{"formula": "tetragonal Zn₂HgMgTe₄", "sg": "P-4m2", "xc": "HSE06", "energy of formation [eV/atom]": -0.63}